Simulation summary

When electron transport in Ba8Bi4O17 [P1, no. 1] is calculated with HSE06 with spin–orbit coupling, the Seebeck coefficient at 300 K and a carrier concentration of 1e+18 cm⁻³ is -494 μV/K, the Seebeck coefficient at 300 K and a carrier concentration of 1e+19 cm⁻³ is -296 μV/K, the Seebeck coefficient at 300 K and a carrier concentration of 1e+20 cm⁻³ is -118 μV/K and the Seebeck coefficient at 300 K and a carrier concentration of 1e+21 cm⁻³ is -13 μV/K.
When CdGaSbSe [R3m] is calculated with r2SCAN with spin–orbit coupling (remark: The undoped crystal's own electrons and holes change the coefficient by 10 μV/K or more up to 10¹⁸ per cm³ at 600 K and up to 10¹⁸ at 900 K, and the second set's often at heavier doping and lower temperature too. Those values hang on the gap, and on giving electrons and holes the same relaxation time. r2SCAN usually makes a gap too narrow. HSE06 gives these bands a gap of 0.74 eV), the intrinsic Seebeck coefficient at 300 K is -288 μV/K, the intrinsic Seebeck coefficient at 600 K is -194 μV/K and the intrinsic Seebeck coefficient at 900 K is -150 μV/K.
When KZn4AsP2 [R-3m, no. 166] (for T = 300 K) is calculated with r²SCAN, the cubic anharmonicity of the forces at classical thermal amplitudes as a percentage of the harmonic term is 25, the percentage share of four-phonon interactions in the scattering of heat-conducting phonons is 25 and the 100 × κC/(κP + κC) is 13.
When CaMg2Bi2 [P-3m1, no. 164] is calculated with r2SCAN+rVV10, the frequency of the highest phonon mode is 276 1/cm, the highest LO phonon frequency at Γ is 248 1/cm, the phonon band centre is 140 1/cm, the equivalent Debye temperature for the first phonon frequency moment is 269 K, the largest gap in the vibrational density of states (VDOS) is 38 1/cm and the vibrational zero-point energy is 26.1 meV per atom.
When platinum silicide [Cmcm, no. 63] is calculated with r²SCAN, the Tc (μ* = 0.10) is 1.0 K and the Tc (μ* = 0.16) is 0.23 K.
When LiH4IO6·H2O [P-1] is calculated with r2SCAN and r2SCAN+rVV10, the ε(0) is 6.2.
We ran r2SCAN+U+rVV10 on NiSn2F6 [P-3, no. 147] (remark: without LO-TO splitting) and found that its highest phonon wavenumber at q = 0 (without LO–TO splitting) is 431 1/cm.
We ran r²SCAN on Zn2GeSiP4 [I-4] and found that its second-order elastic constant C16 is 0.6 GPa.